r²SCAN ΔSCF on r²SCAN+rVV10 geometries predicts that a surface Ni atom (bonded to 6 Al and 3 Ni, and to C of the adsorbate; 0.2 Å below the adsorbate-free surface's top heavy atom) beside intact adsorbed CO2 on bare NiAl(110) (coverage 1.08 per nm²) (remark: its lab check passed, but had no case like this; at best metastable, as a reacted form is lower) has a Ni 2p3/2 BE (vs. E_F, one-point calibration to experiment) of 853.09 eV, a Ni 2p3/2 CLS relative to the substrate component of 0.22 eV, a Ni 2p3/2 initial-state shift vs. the substrate line of 0.18 eV and a final-state component of the Ni 2p3/2 CLS (referenced to the substrate line) of 0.04 eV.